Calculated properties

| compound | symmetry | system | theory | remark | result |
|---|---|---|---|---|---|
| GeO₂ on (001) germanium (model 2) | - | Ge dangling bond (backed by two O and one Ge) with added F (charge 0; 1.7 Å into the amorphous GeO2 from the interface; nearest its centre are F at 0.9 Å, Ge at 0.9 Å and O at 2.1 Å) in a stack | PBEsol on HSE06 geometries | atoms' shifts narrowly missed their lab check; one small model of the interface | defect-induced initial-state Ge 2p CLS of a single atom at 0.9 Å from the centre of the defect 0.16 eV; defect-induced O 1s XPS binding energy shift in the initial-state approximation for the one atom of the lower-valued of 2 types located 2.1 Å from the center of the defect 0.06 eV; defect-induced O 1s core-level binding energy shift (initial-state approximation, single atom at 2.1 Å from the defect centre, higher-valued of 2 groups there) 0.13 eV; defect-induced initial-state Ge 2p CLS of a single atom at 2.9 Å from the centre of the defect 0.15 eV; defect-induced initial-state O 1s CLS of a single atom at 3.0 Å from the centre of the defect -0.11 eV; defect-induced initial-state Ge 2p CLS of a single atom at 3.1 Å from the centre of the defect -0.01 eV |
| gaseous V(iPr)Cl3 | - | name: trichloro(isopropyl)vanadium | G0W0@ωB97X-D3(BJ)//ωB97X-D3(BJ) | not checked against measurements | binding energy of occupied level 7, counted from the highest, with levels of like energy grouped 12.3 eV; binding energy of occupied level 8, counted from the highest, with levels of like energy grouped 12.5 eV; binding energy of occupied level 9, counted from the highest, with levels of like energy grouped 12.8 eV; binding energy of occupied level 10, counted from the highest, with levels of like energy grouped 13.0 eV; binding energy of occupied level 11, counted from the highest, with levels of like energy grouped 13.0 eV; binding energy of occupied level 12, counted from the highest, with levels of like energy grouped 13.1 eV |
| O on B's site beside O on N's site in free-standing monolayer h-BN | - | - | r2SCAN+rVV10 | the same atoms are lower as another defect; depends on the cell's size; a lower bound, as the guest's own compounds aren't counted; not checked against measurements | ΔEf, neutral charge state, B-rich, O supplied by O₂ gas 0.58 eV; ΔEf, neutral charge state, N-rich, O supplied by O₂ gas 0.58 eV |
| calcium-doped HfO₂, antipolar orthorhombic phase (Pbca), 6.25% of cation sites doped, 3.12% of oxygen sites vacant as compensation | - | clamped to the polar phase's (001) plane at 0% biaxial strain, in its own lowest orientation, one quasi-random Hf30Ca2O62 cell | HSE06 on r2SCAN+rVV10 geometries | not checked against measurements | shift of the highest occupied level from its position in the polar Pca2_1 film, using anion alignment -0.08 eV; conduction-band offset relative to the polar Pca21 film (anion-aligned) 0.05 eV |
| otherwise clean (110)-oriented GaAs surface | - | reaction C2H5* + H* → C2H6(g) (recombinative desorption) at two bonded surface atoms (Ga-C2H5 and As-H), 1.35 nm² cell | r2SCAN+rVV10 | - | Bader charge of reacting As (TS) -0.56 e; Bader charge of reacting Ga (TS) 0.85 e; Bader charge of reacting H (TS) -0.02 e; Bader charge of reacting C (TS) -0.34 e |
| an O vacancy near the interface of SiO2 on relaxed Si0.25Ge0.75(001) | - | 0.0 Å into the amorphous SiO2 from interface 1, at a site bonded to 2 Si | HISS | one site in one model; one charge is only metastable; the same calculation in HSE06 missed its lab check | ε(0/-1) − E_VBM, Si₀.₂₅Ge₀.₇₅ 3.69 eV; ε(0/-2) − E_VBM, Si₀.₂₅Ge₀.₇₅ 2.57 eV; ε(-1/-2) − E_VBM, Si₀.₂₅Ge₀.₇₅ 1.46 eV |
| B1 MgO | - | Cu_{Mg}, net spin 1 μB at charge 0 and 0 μB at charge -1 | r²SCAN | such barriers missed their lab check, and real ones can be far lower | classical barrier for electron capture at charge state 0 (configuration-coordinate diagram) 0.34 eV; electron capture barrier from Marcus theory (initial charge state 0) 0.32 eV; hole capture barrier from Marcus theory (initial charge state -1) 0.63 eV |
| MoN | Pnma | chromium diffusion by exchange with a vacancy, on Mo's site, paired with a vacancy of Mo, axes b < c < a | RPBE on r2SCAN geometries | the same calculation in r2SCAN missed its lab check; the perfect host can distort, which makes this less sure | diffusion activation energy at constant vacancy concentration 2.23 eV |
| amorphous ternary oxide containing gallium and zinc in a mole ratio of 2 to 1 | - | Ga atom (bonded to 4 O; 3.09 Å from the defect) at interstitial H (charge +1; as a hydroxyl; nearest metals Ga at 2.3 Å, Zn at 2.5 Å, Zn at 2.5 Å, Ga at 2.9 Å and Ga at 3.1 Å) | LAK on r2SCAN geometries | such values missed their lab check; a learned potential made the glass | ⁷¹Ga quadrupole coupling constant (C_Q) 18.7 MHz |
| In-Ga-Zn oxide (amorphous, 2:1:2 metal atomic ratio) | - | O atom (bonded to 1 In, 1 Ga and 2 Zn; 3.52 Å from the defect) at interstitial H (charge -1; as a hydroxyl; nearest metals In at 2.6 Å, In at 2.6 Å, Zn at 2.8 Å, In at 2.9 Å and Zn at 3.1 Å) | LAK on r2SCAN geometries | such values missed their lab check; a learned potential made the glass; it may ionize in a larger cell; metals trap two of the electrons, and in HSE06 such forms are almost never as stable as charge +1 | ¹⁷O C_Q -3.29 MHz |
| wurtzite GaN | P6₃mc | Pd_{Ga}, charge -1, spin 1, about Cs symmetry, nucleus: N with 3 Ga at 1.90 to 1.91 Å and 1 Pd at 2.14 Å, 2.14 Å from the atom with the most spin | r2SCAN on HSE06 geometries | - | quadrupolar coupling constant CQ for nitrogen-14 0.43 MHz; spin density integrated over the atom's Voronoi cell 0.233 electrons |
| diffusion of the pair of substitutional In and a vacancy on Ni sites along the Σ3 (112)[11̄0] symmetric tilt grain boundary in CsCl-type NiAl | - | - | GGA-PBEsol | not checked against measurements; a path might leave an antisite behind; a lower path may exist | ΔEm ([11̄0]) 2.54 eV; ΔEm ([111̄]) 3.25 eV; excess migration barrier over bulk for the easiest direction -0.07 eV; migration barrier in the easiest direction minus the bulk's, plus the segregation energy -1.21 eV |
| otherwise clean Ge(001)-2×1 with an in-plane strain of −3.0% | - | reaction SiH3* → SiH2* + H* (decomposition of an adsorbed fragment; the group's H moves to a surface Ge atom that is three or more bonds from its site, and its Si atom bonds to a surface Ge atom that is two bonds from its site) at the two atoms of one dimer (Ge-SiH3 and Ge-H), 2.41 nm² cell | transition-state theory on RPBE//r2SCAN+rVV10 | r2SCAN+rVV10 missed its lab check on barriers; a lower path may exist; a state with two lone dangling bonds may have a lower, spin-polarized form | base-10 logarithm of the barrier-crossing rate constant in s⁻¹ at 300 °C -1.9; base-10 logarithm of the barrier-crossing rate constant in s⁻¹ at 400 °C 0.2; base-10 logarithm of the barrier-crossing rate constant in s⁻¹ at 500 °C 1.8 |
| La₂Si₂O₇ in non-crystalline form | - | reaction La-O + NH3 → La-NH2 + H-O of one molecule with one La-O bond, at one 2.16 Å bond picked for a low transition state and for a low product, with the attacked La bonded to 6 O, and the leaving O to 3 La at angles of 127° and 138° to the bond | transition-state theory on r2SCAN+rVV10 | not checked against measurements; a learned potential made the glass; the search is unsure in glasses with a metal; rough, as the saddle's unstable mode wasn't resolved; the attacked bond doesn't fully break; no tunnelling or back reaction | log10 of the first-order rate constant in s⁻¹ at 400 °C for a molecule adjacent to the bond 5.7; log10(r/s⁻¹) for the per-bond rate r at 400 °C and an equilibrium gas pressure of 1 bar 5.5; log10 of the first-order rate constant in s⁻¹ at 900 °C for a molecule adjacent to the bond 8.8; log10(r/s⁻¹) for the per-bond rate r at 900 °C and an equilibrium gas pressure of 1 bar 5.7 |
| β-ZrF4(100) | - | ligand transfer F* + Al(CH3)3 → CH3* + AlF(CH3)2, which hands CH3 to a top Zr atom (originally bonded to 6 F; already with 1 CH3 in place of as many F), 1.54 nm² cell | HSE06-D3(BJ)//r2SCAN+rVV10 | not checked against measurements; the product has a lower form | ΔE_reaction, most strongly bound state found to noninteracting products 2.05 eV |
| In-Ga-Zn oxide (amorphous, 1:3:2 metal atomic ratio) | - | O atom (neighbours Ga at 1.78 Å (which has 4 O), Ga at 1.83 Å (4 O), Zn at 2.05 Å (4 O); 2.4 Å from the defect) at interstitial H (charge -1; as H on metal; nearest metals Zn at 1.7 Å, Zn at 1.7 Å, Ga at 2.6 Å, Ga at 3.0 Å and Zn at 3.6 Å) | r2SCAN ΔSCF | not checked against measurements; a learned potential made the glass; usually not the lowest form at this charge; without the cell's charged background, about 0.2 eV higher per unit of positive charge | O 1s core-level shift (CLS) from the mean O binding energy in the pristine film 0.31 eV |
| gaseous Mn(iPr-amd)2 | - | name: bis(N,N'-diisopropylacetamidinato)manganese | binary-encounter-Bethe (BEB) theory on G0W0 levels//ωB97X-D3(BJ) | not checked against measurements | total EI cross section (50 eV) 56.7 Å²; total EI cross section (70 eV) 60.0 Å²; total EI cross section (100 eV) 58.5 Å²; total EI cross section (200 eV) 46.7 Å²; total EI cross section (500 eV) 27.6 Å²; total EI cross section (1000 eV) 16.8 Å² |
| gas-phase dissociative ionization e⁻ + AsMe2(OtBu) → AsMe(OtBu) + CH3⁺ + 2 e⁻ | - | - | B2GP-PLYP-D3(BJ)//ωB97X-D3(BJ) | not checked against measurements | 0 K thermochemical limit for the reaction 12.39 eV |
| TiSi₂ | Cmcm | Nb_{Ti}, rich limits set by the pure elements or spontaneous vacancies, ignoring other compounds | RPBE on r2SCAN geometries | not checked against measurements | defect formation energy of dissolved Nb, Ti-rich chemical potentials, bulk Nb reference 0.16 eV; defect formation energy of dissolved Nb, Si-rich chemical potentials, bulk Nb reference -1.21 eV |
| amorphous In-Ga-Zn oxide (In:Ga:Zn = 3:1:1) | - | O atom (bonded to 2 In and 1 Zn; 2.44 Å from the defect) at an O vacancy with one H 2.7 Å away (charge -1; as H on metal; the missing O was bonded to 2 In and 1 Ga; the metals nearest to the vacant site are In at 1.5 Å, Ga at 1.7 Å, In at 2.9 Å, Zn at 3.2 Å and In at 3.3 Å) | r²SCAN | such values missed their lab check; a learned potential made the glass; metals trap two of the electrons, and in HSE06 such forms are almost never as stable as charge +1; includes a lasting rearrangement of the glass | ¹⁷O C_Q 3.92 MHz; quadrupolar asymmetry parameter ηQ 0.64 |
| surface reaction CCHCHCHCHC_ads → CCHCHCCHC_ads + H_ads on RuAl(110), Al/Ru termination | - | - | rev-vdW-DF2 | - | length of the breaking C-H bond in the transition state 1.59 Å; magnitude of the imaginary vibrational wavenumber at the saddle point, slab kept rigid 816 cm^-1; q_ads(TS), net Bader charge -2.09 e; ZPE correction to the forward barrier -0.15 eV |
| fluorinated α-Al2O3(0001), with 10.2 F per nm² | - | reaction Al(CH3COO)2* + F* + CH3COOH(g) → Al(CH3COO)3* + HF(g) at a top Al atom (originally bonded to 3 F and 3 O), in a rebuilt form of the surface, 1.37 nm² cell | rev-vdW-DF2//r2SCAN+rVV10 | not checked against measurements; the surface has many rebuilt forms, and lower ones may exist | reaction energy of ligand uptake 0.20 eV |
| Si(100)-(2×1), with one OH and one H on each dimer, and every OH on the same side of the row | - | band of the Si-H stretch of SiH bonded to three Si (one mode per cell) at the reacting site after the step O-H* + O-HfCl3* → (O)2HfCl2* + HCl (earlier: HfCl4 binds at O-H and loses Cl as HCl), 1.2 nm² cell | rev-vdW-DF2 | the product may have lower forms | ⟨d⟩ of the stretching bonds 1.506 Å |
| MgZnSe2 | P-4m2 | Y on Zn's site, an ordered alloy, in the growth that favours it most, with chemical potentials relative to the elements of -3 eV for Y and 0 eV for Zn | r2SCAN+rVV10 with HSE06 band edges + a hydrogenic model with r2SCAN's band mass | not checked against measurements | defect formation energy of the 0 charge state for EF at the valence band edge 2.22 eV |
| Zn substituting for Al near the a-Al₂O₃/a-InGaZnO₄ interface | - | 0.9 Å into the amorphous Al2O3 from interface 1, at a site bonded to 4 O, Fermi level at the VBM of amorphous InGaZnO4, against hcp Zn and fcc Al | HSE | one site in one model; includes a wider rearrangement of the stack; not converged with the cell's size; a hybrid's energy for a metal is a doubtful reference; not checked against measurements | formation energy, charge state +1 4.61 eV; formation energy, charge state 0 5.96 eV |
| Y-substituted InAs (F-43m, 1.56% Y occupancy on the In site, 2.8×10²⁰ cm⁻³) | - | periodic array of neutral dopants, at the undoped r2SCAN+rVV10 lattice, no spin-orbit coupling | LAK on r2SCAN geometries | not checked against measurements | mean position above Ev of the Y d level in the conduction band 2.43 eV; Y d-band minimum in the conduction band (relative to EV) 2.23 eV; E_top − E_VBM for the Y d level in the conduction band 2.60 eV; occupancy of the Y d level in the conduction band 0.0 %; fraction of the conduction-band Y d level localized on Y 40 % |
| Ir(111) slab with a p(2×2) array of O adatoms in threefold fcc positions (¼ monolayer) | - | C atom (bonded to 3 H and N) of intact adsorbed MeNH2, coverage 0.98 per nm² | RPBE ΔSCF on r2SCAN+rVV10 geometries | its lab check passed, but had no case like this | C 1s binding energy (referenced to the Fermi level, calibrated to one measured line) 285.57 eV |
| reaction Co(iPr-amd)2* → Co(CH3CH(CH3)NC(CH3)NC(CH3)CH3)(iPr-amd)* + H* on Co/Si-terminated CoSi(100) precovered with 3.8 I per nm² | - | 1.56 nm² cell, iPr-amd: N,N'-diisopropylacetamidinate | RPBE//rev-vdW-DF2 | the program warned about an electronic state; the search may have missed a lower arrangement of the layer; may be bound too weakly, as this method favours another spin; it binds differently on the clean surface | ETS(covered) − ETS(clean), both relative to the gas phase 1.60 eV |
| amorphous Ga-Zn oxide (Ga:Zn = 1:1) | - | O atom (bonded to 2 Ga and 2 Zn; 3.46 Å from the defect) at an O vacancy holding one H (charge -1; as H on metal; the missing O was bonded to 2 Ga and 2 Zn; nearest metals Ga at 1.7 Å, Zn at 2.1 Å, Ga at 2.3 Å, Zn at 2.4 Å and Zn at 2.8 Å) | LAK on r2SCAN geometries | such values missed their lab check; a learned potential made the glass; it may ionize in a larger cell; metals trap two of the electrons | ¹⁷O C_Q -2.96 MHz |
| Nb2N | P-31m | Sn migration by the vacancy mechanism, on Nb's site, paired with a vacancy of Nb | RPBE on r2SCAN geometries | not checked against measurements; activation energies built on it missed their lab check | migration barrier within the (001) plane 3.36 eV; upper bound on the 3D migration barrier 3.76 eV; energy of the highest solute–vacancy exchange transition state above the lowest-energy solute–vacancy pair 1.04 eV |
| In-Ga-Zn oxide (amorphous, 1:1:4 metal atomic ratio) | - | O atom (bonded to 1 Ga and 3 Zn; to 2 Ga and 2 Zn without the defect; 2.33 Å from the defect) at an O vacancy (charge +2; the missing O was bonded to 4 Zn; nearest metals Zn at 1.9 Å, Zn at 2.0 Å, Zn at 2.2 Å, Zn at 2.5 Å and Zn at 3.4 Å) | r²SCAN | not checked against measurements; a learned potential made the glass; includes a lasting rearrangement of the glass; without the cell's charged background, about 0.2 eV higher per unit of positive charge; with the core hole its sign may differ | initial-state chemical shift of the O 1s binding energy from its mean in the defect-free film 0.22 eV; initial-state O 1s core-level binding energy shift relative to the same atom in the defect-free structure 0.30 eV |
| wurtzite AlN | P63mc | interstitial N next to interstitial N, charge -1, spin 1/2, about C1 symmetry, nucleus: Al with 4 N at 1.82 to 1.90 Å, 4.18 Å from the atom with the most spin | HSE | the isotropic part lacks core polarization | ²⁷Al Fermi contact coupling A_iso 6.71 MHz; axial part b of the aluminum-27 hyperfine interaction (A∥ = A_iso + 2b) 1.65 MHz |